Calculated properties

| crystal | symmetry | method | result |
|---|---|---|---|
| orthorhombic Ga1 In3 P3 Sb1 | No. 38 | DFT-PBEsol | mean P–neighbor distance (4 nearest neighbors) 2.533 Å |
| monoclinic As2 Ga10 P1 Sb7 | No. 6 | DFT-PBEsol | mean P–neighbor distance (4 nearest neighbors) 2.436 Å; mean Sb–neighbor distance (4 nearest neighbors) 2.623 Å |